Calculated properties

| crystal | symmetry | case | functional | remark | formation enthalpy [eV] |
|---|---|---|---|---|---|
| Al3Cu8Ru | P3m1 | neutral vacant Al site (next to 5 Cu and 3 Ru), 48-atom cell, from the pure elements | DFT-r2SCAN | - | 2.22 |
| CdHgSTe | R3m | neutral vacant Te site, 28-atom cell, from the pure elements | DFT-r2SCAN | doubtful | 1.32 |
| Ba2GaPd4Sb3 | P-4m2 | neutral vacant Ba site, 30-atom cell, from the pure elements | vdW-DF-cx | doubtful: it includes the strain energy of another functional's geometry | 4.50 |
| LaSc6Y | P-6m2 | neutral La on the Sc site (site 2 of 2), 24-atom cell, from the pure elements | DFT-HSE06 | doubtful: it includes the strain energy of another functional's geometry | 0.04 |
| Ni8PtY3 | Cm | neutral Y on the Ni site (site 3 of 4), 36-atom cell, from the pure elements | DFT-PBEsol | doubtful: it relaxed to a cell whose proportions differ from the given one's by over 8% | 1.50 |
| In7N8Sc | C2/m | neutral Sc on the In site (site 3 of 4), 32-atom cell, from the pure elements | r2SCAN+D3(BJ)-ATM | - | -4.22 |
| TiCrN | P4/nmm | neutral N vacancy, 24-atom cell, from the pure elements | DFT (LDA) | doubtful: it includes the strain energy of another functional's geometry | 3.85 |
| Ta11Nb | C2/m | neutral Ta vacancy (site 2 of 5), 36-atom cell, Ta-rich | DFT-r2SCAN | - | 3.21 |